Calculated properties

Compound & Space group & System & Method & Remark & Result \\
\hline
Cl transfer to the surface (SiHCl3* → SiHCl2* + Cl*) on the Si-terminated Mo3Si(110) slab with a preadsorbed F layer of 14.8 atoms nm⁻² & - & slab cell with a surface area of 1.35 nm² & rev-vdW-DF2 & this method missed its lab check on clean surfaces' barriers; the surface itself rearranges; the layer rearranges into a lower form than its reference; the layer has a lower arrangement that the search missed; the barrier may be too high, as the path starts above the reactants' lowest state; counts from the reactant's rearranged layer; the top may be too high, as its layer is in a higher form than the reactant's; may include a further rebuilding of the surface; a lower path may have been missed & activation barrier from the adsorbed reactant 3.47 eV \\
oxygen vacancy with 2 incorporated hydrogen atoms near the interface of amorphous La2O3 on amorphous SiO2 & - & in the amorphous La2O3, 1.8 Å away from interface 1 & HSE06 & one site in one model; the passivant doesn't stay bonded at the defect; its depth differs with its charge & net spin moment (charge state +3) 1 μB; largest Hirshfeld spin of one atom, on La (charge state +3) 0.27 μB \\
amorphous In-Zn oxide (In:Zn = 5:1) & - & In atom (bonded to 6 O at 2.13 to 2.28 Å) (the higher in coupling of 2 such), defect-free, quenched sample 5 & r2SCAN & such values missed their lab check, which had only other elements; a learned potential made the glass & quadrupole coupling C_Q of ¹¹⁵In 207 MHz; field-gradient asymmetry η 0.57 \\
Hf & P63/mmc & In migration by the vacancy mechanism, on Hf's site, paired with a vacancy of Hf & PBEsol on r2SCAN geometries & not checked against measurements & migration barrier (within the (001) plane) 0.96 eV; upper bound on the migration barrier (in all three dimensions) 1.00 eV; top of the highest hop in which the guest moves (above the lowest guest-vacancy pair) 0.96 eV; solute-vacancy binding energy (positive if they attract) 0.08 eV \\
ZB GaAs & - & silicon–oxygen complex (Si_Ga–O_As), most stable configuration of each charge state & DD-r2SCAN & - & transition level above valence band (+2/0) 0.55 eV; pressure coefficient of the transition level's height above the valence band (+2/0) -61 meV/GPa; pressure coefficient of the transition level's depth below the conduction band (+2/0) 174 meV/GPa \\
α-Al2O3 & - & zirconium–zirconium complex (Zr_Al–Zr_Al), charge -1, spin 1/2, about Ci symmetry, nucleus: O with 3 Al at 1.82 to 2.11 Å and 1 Zr at 2.15 Å, 2.15 Å from the atom with the most spin, mean of 2 alike & r2SCAN on HSE06 geometries & - & quadrupole coupling eQVzz/h of ¹⁷O 2.76 MHz; net spin on the atom (in its Voronoi cell) 0.046 electrons \\
Al(CH3)2Cl adsorbate on Al-terminated RuAl(100) bearing 16.7 O atoms nm⁻² & - & slab cell with a surface area of 1.07 nm² & r2SCAN+rVV10//rev-vdW-DF2 & the same calculation in rev-vdW-DF2 missed its lab check on clean surfaces; the surface itself rearranges; the layer rearranges into a lower form than its reference; it may split as it lands; the layer has a lower arrangement that the search missed & adsorption energy (negative if bound) -2.95 eV \\
Al on Se's site in free-standing monolayer 1T-PtSe2 & - & - & r2SCAN+rVV10 & such values missed their lab check & transition level above valence band (+1/0) 0.17 eV; transition level below conduction band (+1/0) 1.40 eV; transition level relative to the vacuum level (+1/0) -5.78 eV; transition level above valence band (0/-1) 0.88 eV; transition level below conduction band (0/-1) 0.69 eV; transition level relative to the vacuum level (0/-1) -5.07 eV \\
C2H4NO2⁻ binding to [Sn(C2H4NO2)(H2O)2]⁺ in water to give [Sn(C2H4NO2)2] with release of 2 H2O & - & ligand, in any protonation state: glycinate & r2SCAN-D4/SMD//B3LYP-D4 with 12 explicit outer waters & the same calculation in ωB97M-V/SMD missed its lab check; the method's mean absolute error on like measurements is 2.9 log units & log10 of the binding constant at 25 °C 3.8 \\
wz-Zn0.67Mg0.33O with a cation-site Sr concentration of 16.7% & - & zero external stress, random alloy modelled by one Zn24Mg16Sr8O48 SQS & r2SCAN+rVV10 & - & effective coordination number of O 3.6; mean bond length of O 2.002 Å \\
cubic Rh & No. 225 & cleavage along a (111) plane doped with Nb at Rh sites, niobium sheet concentration 4.0/nm², equivalent to 1 in every 4 primitive planar cells, neutral supercell, split at an interlayer distance of 2.19 Å & RPBE on rescaled r2SCAN geometries & the same calculation in r2SCAN missed its lab check; may be of another magnetic state & change in the relaxed work of separation per Nb atom (its segregation energy from the crystal to the new surface, negative if it embrittles) 0.41 eV; relative change in the relaxed work of separation (from the pure crystal's) 7.0 % \\
a single Pt adatom on Al(111) under 1.5% of biaxial tension & - & - & r2SCAN+rVV10 & this method missed its lab check on metal adatoms; the adatom is metastable, as it's lower once it enters or rearranges the surface & adsorption energy from the free atom (negative if bound) -6.509 eV \\
TaN & P-62m & dissolved Si, rich limits set by the pure elements or spontaneous vacancies, ignoring other compounds & r2SCAN & this method missed its lab check; may not be converged with the cell's size; this route is in doubt & equilibrium activation energy of diffusion by Ta vacancies, from its most stable site (Ta-rich) 7.00 eV; equilibrium activation energy of diffusion by Ta vacancies, from its most stable site (N-rich) 4.30 eV \\
substitutional Sn on the Ta site in amorphous TaB2 & - & averaged over sites & PBEsol on r2SCAN geometries & not checked against measurements; a learned potential made the glass & substitution energy (against bulk Sn and bulk Ta) 4.50 eV \\
amorphous mixed oxide of indium, gallium and zinc in the atomic proportions 2:3:1 & - & In atom (with a share of the trapped electrons; neighbours O at 2.17, 2.18, 2.19 and 2.20 Å; nearest metal Ga at 2.63 Å; 1.56 Å from the defect) at an O vacancy (charge 0; the missing O was bonded to 1 In, 2 Ga and 1 Zn; nearest metals In at 1.6 Å, Ga at 1.7 Å, Ga at 2.3 Å, Zn at 2.8 Å and Ga at 3.4 Å) & r2SCAN & not checked against measurements; a learned potential made the glass; with the core hole its sign may differ & initial-state In 1s binding-energy shift (relative to its element's mean in the defect-free film) 0.01 eV; initial-state In 1s binding-energy shift (relative to the same atom without the defect) 0.25 eV \\
added Zn atom in a-HfO2 & - & net charge +2, mean of per-cell minimum-energy sites & r2SCAN & a learned potential made the glass & Bader charge of Zn 1.32 e; net spin moment 0.0 μB \\